DFT results

When Ir(EtCp)(cod) adsorbed on Ir(111) precovered with 0.6 (EtCp) per nm² (1.61 nm² cell, cod: 1,5-cyclooctadiene) is calculated with rev-vdW-DF2 (remark: this method missed its lab check on clean surfaces; it binds differently on the clean surface), the adsorption energy relative to that on the clean surface (positive = destabilized) is 0.09 eV. We ran r2SCAN+rVV10//rev-vdW-DF2 on HCOOH adsorbed on Ru(0001) precovered with 1.3 PhEt per nm² (1.59 nm² cell, PhEt: ethylbenzene) (remark: the same calculation in rev-vdW-DF2 missed its lab check on clean surfaces; the clean surface's cell may differ in width) and found that its adsorption energy relative to that on the clean surface (positive = destabilized) is 0.13 eV. When Al(CH3)2 adsorbed on Al/Ni-terminated NiAl(110) precovered with 3.7 (Cp) per nm² (1.64 nm² cell) is calculated with RPBE//rev-vdW-DF2 (remark: the same calculation in rev-vdW-DF2 missed its lab check on clean surfaces; an adsorbed state may be short-lived; the clean surface's cell may differ in width), the adsorption energy relative to that on the clean surface (positive = destabilized) is 1.03 eV. When MoO2 on Mo(110) with 16.9 preadsorbed Si atoms per nm² (slab cell with a surface area of 1.12 nm²) is calculated with RPBE//rev-vdW-DF2 (remark: the same calculation in rev-vdW-DF2 missed its lab check on clean surfaces; an adsorbed state may be short-lived), the adsorption energy relative to that on the clean surface (positive = destabilized) is 0.96 eV. We ran rev-vdW-DF2 on SiH3Cl_ad on the Si termination of tetragonal MoSi2(112) already bearing O adatoms at an areal density of 12.1 nm⁻² (slab cell with a surface area of 1.24 nm²) (remark: this method missed its lab check on clean surfaces; the surface itself rearranges; the layer has a lower arrangement that the search missed; may include a further rebuilding of the surface; it binds differently on the clean surface) and found that its adsorption energy relative to that on the clean surface (positive = destabilized) is -0.22 eV. When atomic H adsorbed on Si-terminated CoSi2(111) precovered with 4.0 (Cp) per nm² (slab cell with a surface area of 1.49 nm²) is calculated with rev-vdW-DF2 (remark: this method missed its lab check on clean surfaces; the clean surface's cell may differ in width), the adsorption energy relative to that on the clean surface (positive = destabilized) is -0.10 eV. When the Rh(acac)2 adsorbate on the (111) face of Rh bearing an adlayer of 23.5 boron atoms per square nanometer (1.57 nm² cell, acac: acetylacetonate) is calculated with r2SCAN+rVV10//rev-vdW-DF2 (remark: the same calculation in rev-vdW-DF2 missed its lab check on clean surfaces; the surface itself rearranges; the layer rearranges into a higher form than its reference, and a lower one may exist; the layer has a lower arrangement that the search missed; the search may have missed a lower arrangement of the layer; the slab's lower magnetic state isn't used; it binds differently on the clean surface), the adsorption energy relative to that on the clean surface (positive = destabilized) is -0.88 eV. When Al(CH3)2Cl on nitrogen-covered, Al-terminated θ-CuAl2(001) (N coverage 10.9 nm⁻²) (slab cell with a surface area of 1.46 nm²) is calculated with RPBE//rev-vdW-DF2 (remark: the same calculation in rev-vdW-DF2 missed its lab check on clean surfaces; the surface itself rearranges; may include a further rebuilding of the surface; it binds differently on the clean surface), the adsorption energy relative to that on the clean surface (positive = destabilized) is -0.73 eV. When atomic H adsorbed on Ni/Si-terminated NiSi(111) precovered with 2.6 H per nm² (slab cell with a surface area of 1.54 nm²) is calculated with rev-vdW-DF2 (remark: this method missed its lab check on clean surfaces; the layer rearranges into a higher form than its reference, and a lower one may exist; the clean surface's cell may differ in width), the adsorption energy relative to that on the clean surface (positive = destabilized) is 0.39 eV. We ran r2SCAN+rVV10//rev-vdW-DF2 on AlCl3 adsorbed on Al-terminated RuAl(100) precovered with 3.1 (Cp) per nm² (slab cell with a surface area of 1.61 nm²) (remark: the same calculation in rev-vdW-DF2 missed its lab check on clean surfaces; an adsorbed state may be short-lived; the clean surface's cell may differ in width; it binds differently on the clean surface) and found that its adsorption energy relative to that on the clean surface (positive = destabilized) is 1.26 eV. We ran optB88-vdW//rev-vdW-DF2 on atomic Co adsorbed on Co/Si-terminated CoSi(100) precovered with 12.8 Si per nm² (1.56 nm² cell) (remark: the same calculation in rev-vdW-DF2 missed its lab check on clean surfaces; the surface itself rearranges; the layer rearranges into a higher form than its reference, and a lower one may exist; the clean surface's cell may differ in width) and found that its adsorption energy relative to that on the clean surface (positive = destabilized) is -1.24 eV.